Simulation summary

At the r²SCAN+rVV10 level, the reaction Si-C + H2O → Si-OH + H-C of one molecule with one Si-C bond in amorphous Si36N22C28H54 (SiCN:H, [H] = 39 at.%) (at one 1.85 Å bond picked as typical, with the attacked Si bonded to 1 H, 1 N and 2 C, and the leaving C to 1 H and 3 Si at angles of 106°, 110° and 116° to the bond, in the product) (remark: the glass is a bond-switching model) shows a r(Si_attacked–C_leaving) of 2.85 angstrom, a Si–O_mol distance at the attacked Si of 1.64 angstrom, a distance between the attacking molecule's oxygen and the transferring hydrogen of 3.62 angstrom and an interatomic distance between the departing C and the migrating H of 1.08 angstrom. At the r²SCAN+rVV10 level, the reaction Si-C + HF → Si-F + H-C of one molecule with one Si-C bond in a-SiC:H with 42 at.% H (modeled as Si40C44H60) (at one 1.95 Å bond picked as typical, with the attacked Si bonded to 1 H and 3 C, and the leaving C to 4 Si at angles of 108°, 109° and 110° to the bond, with the molecule beside it, before it reacts) (remark: the glass is a bond-switching model) shows a r(Si_attacked–C_leaving) of 1.93 angstrom, a Si–F_mol distance at the attacked Si of 3.69 angstrom, a distance between the attacking molecule's fluorine and the transferring hydrogen of 0.96 angstrom and an interatomic distance between the departing C and the migrating H of 3.81 angstrom. At the r²SCAN+rVV10 level, the reaction Si-CH3 + H2 → Si-H + CH4 of one molecule with one Si-CH3 bond in Si22C22O33H66 supercell representing low-k OSG (SiCOH) with one terminal methyl per Si (at one 1.85 Å bond picked as typical, with the attacked Si bonded to 3 O and 1 C, and the leaving C to 3 H and 1 Si at angles of 110°, 111° and 112° to the bond, with the molecule beside it, before it reacts) (remark: the glass is a bond-switching model) shows a r(Si_attacked–C_leaving) of 1.85 angstrom, a d(Si–H) between the attacked atom and the attacking atom from the molecule of 3.67 angstrom, a H(attacking)–H(transferred) distance of 0.74 angstrom and an interatomic distance between the departing C and the migrating H of 5.20 angstrom. According to r²SCAN+rVV10, the reaction Si-CH3 + H2O → Si-OH + CH4 of one molecule with one Si-CH3 bond in porous low-k organosilicate glass (SiCOH) with two methyl groups per three Si atoms (simulated as Si27C18O45H54) (at one 1.84 Å bond picked as typical, with the attacked Si bonded to 3 O and 1 C, and the leaving C to 3 H and 1 Si at angles of 111°, 111° and 111° to the bond, with the molecule beside it, before it reacts) (remark: the glass is a bond-switching model) has a r(Si_attacked–C_leaving) of 1.83 angstrom, a Si–O_mol distance at the attacked Si of 3.71 angstrom, a distance between the attacking molecule's oxygen and the transferring hydrogen of 0.97 angstrom and an interatomic distance between the departing C and the migrating H of 3.05 angstrom.